Crystal & Space group & System & Functional & Remark & Result \\
\hline
the gas-phase dissociation SiMe2I → SiMe2 + I & - & - & B2GP-PLYP-D3(BJ)//ωB97X-D3(BJ) & not checked against measurements & BDE(0 K) 2.42 eV \\
low-density a-InGaZnO₄ model with ρ = 5.53 g·cm⁻³ & - & O atom (bonded to 3 In and 1 Ga at 2.11 to 2.23 Å), defect-free, melt-quenched sample 8 & LAK on r²SCAN geometries & such values missed their lab check; a learned potential made the glass & ¹⁷O C_Q -2.05 MHz \\
interstitial N at the L1_2 Al₃Sc Σ5 (310)[001] symmetric tilt grain boundary & - & 0.95 solute atoms/nm² & RPBE & not checked against measurements & segregation energy from the same sort of site in bulk Al₃Sc (negative if bound) at the most stable site -1.02 eV \\
perovskite LaPdO₃ & - & r2SCAN cell and atomic positions, with b > a > c & r²SCAN + Boltzmann transport with a constant relaxation time & this method missed its lab check on Hall coefficients for a constant mean free path; the mean Hall coefficient's sign depends on the scattering that is assumed; so anisotropic that a polycrystal's value can lie far from the mean & ordinary R_H at 295 K (H ∥ a, low-field limit, negative if electron-like) -0.482 ×10⁻¹⁰ m³/C; low-field Hall coefficient R_0 for H ∥ b at T = 295 K 2.30 ×10⁻¹⁰ m³/C; R_H (ordinary, B → 0, B ∥ c, T = 295 K, negative if electron-like) 0.187 ×10⁻¹⁰ m³/C; direction-averaged initial slope dρ_H/dB of the ordinary Hall resistivity at 295 K (negative if electron-like) 0.670 ×10⁻¹⁰ m³/C \\
hexagonal gallium(III) nitride & - & Fe_Ga-Va_N pair, charge +3, spin 5/2, about C3v symmetry, nucleus: Ga with 4 N at 1.93 to 1.97 Å, 3.29 Å from the atom with the most spin, mean of 6 alike & DD-PBE0 on HSE06 geometries & the isotropic part lacks core polarization & ⁶⁹Ga isotropic hyperfine coupling 10.2 MHz; ⁶⁹Ga anisotropic hyperfine parameter b (A∥ = a + 2b) 1.39 MHz \\
Ru(10-10) & - & - & RPBE & the program warned about an electronic state; the slab's magnetism may be an artefact & WF 4.57 eV \\
β-gallium(III) oxide & - & Cᵢ defect, charge +3, spin 1/2, about Cs symmetry, nucleus: Ga with 6 O at 1.91 to 2.11 Å, 4.84 Å from the atom with the most spin, mean of 2 alike & r²SCAN on HSE06 geometries & this charge is never the stable one & ⁶⁹Ga quadrupole coupling constant 12.0 MHz; site spin magnetisation (Voronoi-cell integration) 0.002 electrons \\
pristine monoclinic HfO₂(-111) & - & surface Hf atom (bonded to 6 O, and to O of the adsorbate; 1.3 Å below the adsorbate-free surface's top heavy atom; one of 2 alike) beside reacted acetylacetone (enol) (split into C5H7O2 (on Hf) and H (on O)), 0.76 nm⁻² coverage & HSE06 ΔSCF on r²SCAN+rVV10 geometries & its lab check passed, but had no case like this; its calibration, in a metal, may not carry over; other products may be lower; less sure for a transition metal in a compound & Hf 4f7/2 XPS peak position on a binding-energy scale zeroed at the adsorbate-free surface's vacuum level and calibrated with one measured line 21.65 eV \\
initially bare Cu(111), after adding 9.1 Cl per nm² & - & one impact of a neutral 25 eV Ar atom, incident along the normal, on a line that passes 0.30 Å from Cu 0.5 Å below the top and 1.30 Å from Cu 2.5 Å below the top, slab at 0 K, depths below the host's highest atom, negative above it & r²SCAN molecular dynamics & one trajectory, not a mean & projectile depth position (t = 1.2 fs) -3.74 Å; projectile depth position (t = 7.1 fs) -3.09 Å; projectile depth position (t = 13 fs) -2.44 Å; projectile depth position (t = 19 fs) -1.79 Å; projectile depth position (t = 25.1 fs) -1.15 Å; projectile depth position (t = 30.8 fs) -0.73 Å \\
Co on pristine free-standing 1L h-BN (single atom) & - & at the top of the penetration barrier & r²SCAN+rVV10 & - & E_def(sheet) 10.28 eV \\
gas-phase reaction ZrCl3(OiPr) → ZrCl2(OiPr) + Cl & - & - & PBE0-D3(BJ) & not checked against measurements & bond dissociation enthalpy at 298 K 484.1 kJ mol⁻¹; ΔrS(298 K, 1 bar) 139 J/(mol K) \\
amorphous In-Ga-O with In:Ga = 3:1 & - & O atom (bonded to 3 In and 1 Ga; 3.29 Å from the defect) at interstitial H (charge -1; as a hydroxyl; nearest metals In at 2.6 Å, In at 2.7 Å, In at 2.8 Å, In at 2.9 Å and In at 3.1 Å) & LAK on r²SCAN geometries & such values missed their lab check; a learned potential made the glass; it may ionize in a larger cell; metals trap two of the electrons, and in HSE06 such forms are almost never as stable as charge +1 & ¹⁷O C_Q 1.66 MHz \\
Sn–W pair (neutral atoms, isolated) & - & lowest electronic state found, relative to the separated-atom limit & scalar-relativistic PBE0 & not checked against measurements & V(r = 0.9 Å) 445.8 eV; V(r = 1 Å) 281.8 eV \\
otherwise H-covered Si(001)-2×1 & - & reaction GeH4(g) → GeH3* + H* (dissociative adsorption; GeH3 goes to the Ge atom and H to the Si atom) at the two atoms of one dimer (bare Si and bare Ge), 2.36 nm² cell & r²SCAN+rVV10 & - & transition-state interatomic distance of the Ge–Ge bond made in the reaction 2.96 Å; TS distance between the H and Si atoms that become bonded 1.58 Å; TS bond length of the Ge–H bond that is cleaved 1.86 Å; lower bound on the imaginary frequency of the transition state 212 1/cm \\
zincblende indium(III) phosphide & F-43m & Li_In defect, defect charge of -2 & PBEsol (partly with r²SCAN force constants) + T-matrix & not checked against measurements; the defect's scattering is probably a little low; a weak resonance can come from the cell's size; the change in the bonds probably reaches beyond the atoms calculated & phonon frequency at the scattering resonance 2.8 THz \\
W(NtBu)2(NMe2)2 adsorbed on a free monolayer of MoS2 & - & molecular adsorption, coverage 0.72 nm⁻² & r²SCAN+rVV10 & - & adsorbate charge state from Bader charge analysis (net charge, electron gain negative) 0.02 e; vacuum-level change caused by the adsorbate -0.23 eV \\
reaction RhCp(CO)2* → Rh(cyclo[CCHCHCHCH])(CO)2* + H* on Rh(111) precovered with 5.1 O per nm² & - & slab cell with a surface area of 1.57 nm² & harmonic transition-state theory on RPBE//rev-vdW-DF2 & may be too fast, as any rise to the separated fragments isn't counted & decadic logarithm of the forward rate coefficient in s⁻¹ at 200 °C -1.7; decadic logarithm of the forward rate coefficient in s⁻¹ at 300 °C 0.8; decadic logarithm of the forward rate coefficient in s⁻¹ at 400 °C 2.6; log₁₀ of the reaction probability per gas-surface collision at 300 °C, without blocking by the layer -11.6 \\
surface reaction CH₃C(CH)OH_ads → CH₃C(CH)O_ads + H_ads on RhAl(110), Al/Rh termination & - & - & harmonic transition-state theory on RPBE//rev-vdW-DF2 & - & decadic logarithm of the forward rate coefficient in s⁻¹ at 200 °C 11.1; decadic logarithm of the forward rate coefficient in s⁻¹ at 300 °C 11.5; decadic logarithm of the forward rate coefficient in s⁻¹ at 400 °C 11.9; log10 of the reverse rate constant in s⁻¹ at 300 °C, per site at unit coverages 4.8 \\
five-coordinate site of GaF₃(01-12) & - & reaction Ga(NMe2)2* + F* + Ga(NMe2)3(g) → Ga(NMe2)3* + GaF(NMe2)2(g) at a top Ga atom (originally bonded to 5 F), 2.01 nm² slab cell & HSE06-D3(BJ)//r²SCAN+rVV10 & not checked against measurements; a state may be metastable & reaction energy of the ligand's uptake -0.46 eV \\
amorphous SiOₓ with x = 1.5 (modelled as Si44O66) & - & reaction Si-O + HF → Si-F + H-O of one molecule with one Si-O bond, at one 1.65 Å bond picked for a low transition state, with the attacked Si bonded to 3 O and 1 Si, and the leaving O to 2 Si at an angle of 136° to the bond, in the product & r²SCAN+rVV10 & the glass is a bond-switching model & Si(attacked)–O(leaving) distance 3.49 Å; distance from the molecule-derived F to the attacked Si site 1.62 Å; separation of the migrating hydrogen from the molecule-derived fluorine 1.79 Å; leaving O–transferred H separation 0.96 Å \\
F–Rb pair (neutral atoms, isolated) & - & lowest electronic state found, relative to the separated-atom limit & scalar-relativistic PBE0 & not checked against measurements & V(r = 0.45 Å) 937.9 eV; V(r = 0.5 Å) 699.5 eV; V(r = 0.6 Å) 408.7 eV; V(r = 0.7 Å) 240.0 eV; V(r = 0.8 Å) 140.0 eV; V(r = 0.9 Å) 82.59 eV \\
GaN (wurtzite), Li content 12.5% and P content 12.5% of cation sites & - & 0 GPa, Ga₃₆Li₆P₆N₄₈ quasirandom supercell, single configuration & r²SCAN+rVV10 & - & theoretical density 5.328 g cm⁻³; effective polar phonon frequency for E ⊥ c 509 1/cm; effective polar phonon frequency (∥ c) 443 1/cm \\
vacuum-separated Hf₀.₅Zr₀.₅O₂ (101) slab containing 4 cation planes and constructed from the non-centrosymmetric orthorhombic structure (space group Pca2_1) & - & bare faces, alternately stacked Hf and Zr planes, polar direction parallel to c & r²SCAN+rVV10 & not checked against measurements & mean bond distance from O to its 2 nearest-neighbor cations at the surface the polarization points toward 1.99 Å; average Bader charge of O_2c on the P+ surface -1.25 e; mean bond distance from O to its 3 nearest-neighbor cations at the surface the polarization points toward 2.14 Å; average Bader charge of O_3c on the P+ surface -1.32 e \\
cuprite (copper(I) oxide) & - & Fe_Cu defect & r²SCAN with HSE06 band edges & spin-orbit coupling matters here, and is left out; less sure for a partly filled d or f shell; this method missed its lab check & (0/+) thermodynamic transition level above the valence band edge 1.07 eV; (0/+) thermodynamic transition level below the conduction band edge 0.96 eV \\
He–Ge pair (neutral atoms, isolated) & - & lowest electronic state found, relative to the separated-atom limit & scalar-relativistic ωB97M-V & not checked against measurements & V(r = 0.3 Å) 537.6 eV; V(r = 0.35 Å) 369.8 eV; V(r = 0.4 Å) 266.1 eV; V(r = 0.45 Å) 198.2 eV; V(r = 0.5 Å) 151.1 eV; V(r = 0.6 Å) 90.34 eV \\
amorphous SiO2 with 4.1 OH per nm² & - & reaction O-H* + Zr(NMe2)4 → O-Zr(NMe2)3* + HNMe2 (Zr(NMe2)4 = tetrakis(dimethylamido)zirconium) at a full inhibitor layer of bis(dimethylamino)dimethylsilane (bound by SiMe2(NMe2)2 + H* → SiC4H12N* + C2H7N; 2.1 per nm²), less one molecule per cell,, 1.45 nm² cell, gas at 10 Pa & transition-state theory on optB88-vdW//r²SCAN+rVV10 & not checked against measurements; an upper limit; one patch of a glass that a learned potential made; the reference layer relaxed to a lower form; the slab has a lower form; with estimated vibrations & log10 of the net rate per site in s⁻¹ at 150 °C, ignoring competing reactions 4.2; log10 of the net rate per site in s⁻¹ at 250 °C, ignoring competing reactions 4.1; log10 of the net rate per site in s⁻¹ at 350 °C, ignoring competing reactions 4.1 \\
non-crystalline In–Ga–Zn oxide with [In]:[Ga]:[Zn] = 1:1:2 & - & In atom (neighbours O at 2.08, 2.11 and 2.15 Å; nearest metal Zn at 2.70 Å; 2.45 Å from the defect) with the most spin in its sphere at an O vacancy holding one H (charge 0; as H on metal; the missing O was bonded to 1 In, 1 Ga and 2 Zn; nearest metals Ga at 1.8 Å, Zn at 2.3 Å, In at 2.5 Å, Zn at 2.5 Å and Ga at 3.4 Å) & LAK on r²SCAN geometries & not checked against measurements; a learned potential made the glass; the isotropic part lacks core polarization; this form is never the stable one in HSE06 & isotropic part of the ¹¹⁵In hyperfine tensor 5637 MHz; smallest-magnitude principal value of the ¹¹⁵In hyperfine tensor 5532 MHz; ¹¹⁵In A-tensor principal value (middle by absolute value) 5539 MHz; A_max(¹¹⁵In) (hyperfine principal value of largest magnitude) 5842 MHz \\
gas-phase reaction [InMe2Cl]2 → 2 InMe2Cl & - & - & a collision-limit estimate on r²SCAN-D4//PBE0-D3(BJ) & not checked against measurements & log10(k∞,max/s⁻¹) at 200 °C 3.1; log10(k∞,max/s⁻¹) at 300 °C 5.8; log10(k∞,max/s⁻¹) at 400 °C 7.6 \\
non-crystalline In–Ga–Zn oxide with [In]:[Ga]:[Zn] = 5:1:3 & - & O atom (bonded to 3 In and 1 Zn at 1.86 to 2.23 Å), defect-free, melt-quenched sample 1 & LAK on r²SCAN geometries & such values missed their lab check; a learned potential made the glass & ¹⁷O C_Q -1.63 MHz \\
baddeleyite (zirconium dioxide) & - & Va_Zr defect, charge -1, spin 1/2, about C1 symmetry, nucleus: Zr with 7 O at 2.06 to 2.28 Å, 5.8 Å from the atom with the most spin & DD-PBE0 on HSE06 geometries & the state is in doubt; the isotropic part lacks core polarization & axial hyperfine parameter b of ⁹¹Zr (defined by A∥ = a + 2b) -0.11 MHz \\
heavily doped InGaZnO₄ (R3m) in which 3.1×10²¹ niobium atoms per cm³ replace 25% of the indium atoms & - & crystal with Ga and Zn in separate layers, periodic array of neutral dopants, at the undoped r2SCAN lattice, site symmetry 3m, no spin-orbit coupling & TASK on r²SCAN geometries & the same calculation in HSE06 missed its lab check; another form is close in energy, and other methods may prefer it; dopant states pin the Fermi level, so the carrier count is an estimate & computed change in the gap between the host-like VBM and CBM on doping 0.176 eV \\
amorphous In-Zn-O with In:Zn = 1:3 & - & Zn atom (bonded to 4 O; 2.36 Å from the defect) at interstitial H (charge -1; as a hydroxyl; nearest metals In at 2.3 Å, Zn at 2.4 Å, Zn at 2.6 Å, In at 2.7 Å and Zn at 2.7 Å) & HSE06 on r²SCAN geometries & such values missed their lab check; a learned potential made the glass; it may ionize in a larger cell; metals trap two of the electrons, and in HSE06 such forms are almost never as stable as charge +1 & ⁶⁷Zn quadrupole coupling constant (C_Q) 18.1 MHz \\